First-principles data

At the PBEsol level, Pt cluster with 5 atoms on Cu(100) (without surface reaction) (remark: the same calculation in r2SCAN+rVV10 missed its lab check; a larger cell may hold a lower, longer shape) shows an energy of the heaped or upright form less the flat-lying form of 1.43 eV.
At the HSE06+D3(BJ)//r2SCAN+rVV10 level, an adsorbed copper cluster of 6 atoms on single-layer MoS$_2$ (without surface reaction) (remark: the same calculation in r2SCAN+rVV10 missed its lab check) shows an energy of the heaped or upright form less the flat-lying form of -0.19 eV.
According to r2SCAN+rVV10, Pt cluster with 4 atoms on Ru(0001) (without surface reaction) (remark: this method missed its lab check; a larger cell may hold a lower, longer shape) has an energy of the heaped or upright form less the flat-lying form of 1.21 eV.
At the PBEsol level, Sn_5 on low-temperature (α) cristobalite SiO$_2$(101), 4.9 F·nm⁻² (without surface reaction) (remark: the same calculation in r2SCAN+rVV10 missed its lab check; the flat form isn't level) shows an energy of the heaped or upright form less the flat-lying form of -0.56 eV.
At the RPBE level, Ni6 cluster adsorbed on the bare TiN(111) surface with Ti termination (without surface reaction) (remark: the same calculation in r2SCAN+rVV10 missed its lab check; the slab's magnetism may be an artefact) shows an energy of the heaped or upright form less the flat-lying form of 1.82 eV.
At the rev-vdW-DF2 level, the Cu3 cluster on a (0001)-oriented α-Al$_2$O$_3$ substrate fluorinated to a surface density of 15.3 bridging F/nm² (without surface reaction) (remark: the same calculation in r2SCAN+rVV10 missed its lab check) shows an energy of the heaped or upright form less the flat-lying form of -0.10 eV.
At the rev-vdW-DF2 level, Bi3 cluster adsorbed on Si(111) with 1 ML H (H to top Si atom ratio of 1:1) (without surface reaction) (remark: the same calculation in r2SCAN+rVV10 missed its lab check) shows an energy of the heaped or upright form less the flat-lying form of 0.04 eV.
According to HSE06+D3(BJ)//r2SCAN+rVV10, a 6-atom Co cluster on bare MgO(100) (unreacted with the surface) (remark: the same calculation in r2SCAN+rVV10 missed its lab check; the flat form isn't level) has an energy of the heaped or upright form less the flat-lying form of -1.04 eV.
At the rev-vdW-DF2 level, an adsorbed antimony cluster of 4 atoms on single-layer WS$_2$ (without surface reaction) (remark: the same calculation in r2SCAN+rVV10 missed its lab check; the flat form isn't level) shows an energy of the heaped or upright form less the flat-lying form of -1.72 eV.
According to rev-vdW-DF2, a 6-atom Ag cluster on graphene (unreacted with the surface) (remark: the same calculation in r2SCAN+rVV10 missed its lab check) has an energy of the heaped or upright form less the flat-lying form of 0.20 eV.
At the r2SCAN+rVV10 level, a 5-atom Pd cluster on monolayer WSe2 (unreacted with the surface) (remark: this method missed its lab check) shows an energy of the heaped or upright form less the flat-lying form of -0.35 eV.